Calculated properties

OH-terminated α-cristobalite SiO2(101) bearing 4.9 single Si–OH groups per square nanometer, C atom (in C4H10Ga; bonded to 3 H and C; one of 2 alike) of the adsorbed product of the step O-H* + GaEt3 → O-GaEt2* + C2H6, adsorbate coverage of 0.61 per nm² | r2SCAN ΔSCF on r2SCAN+rVV10 geometries (remark: its lab check passed, but had no case like this; the product may have lower forms) | C 1s core ionization energy (relative to the vacuum level of the surface with no adsorbate, calibrated using one experimental peak) 289.85 eV